Calculations on the (11-20) surface of CsTiO6I in No. 149 (7.8 Å thick film) with DFT (PBEsol) yield an ionization potential of 7.44 eV. Calculations on the (11-20) surface of wurtzite CdO in P63mc (14.5 Å film) with DFT-LDA yield an ionization potential of 6.24 eV. With DFT (r2SCAN), we obtain for the (11-20) surface of BaLaNO in No. 160 (11.3 Å thick film) an ionization potential of 2.13 eV. Calculations on the (110) surface of zircon-type ScVO4 (4.8 Å thick film) with DFT (r2SCAN) yield an ionization potential of 8.10 eV. Calculations on the (010) surface of CuBSSe in No. 9 (14.4 Å thick film) with DFT (PBEsol) yield an ionization potential of 5.13 eV. Calculations on the (001) surface of α-cristobalite GeO2 (7.2 Å thick film) with hybrid DFT (HSE06) yield an ionization potential of 9.17 eV. Calculations on the (11-20) surface of Zn3S2Te in No. 156 (7.9 Å thick film) with TASK yield an ionization potential of 5.77 eV. With r²SCAN+D4, we obtain for the (110) surface of SrMg2Bi2 in C2/m (9.0 Å film) an ionization potential of 4.55 eV.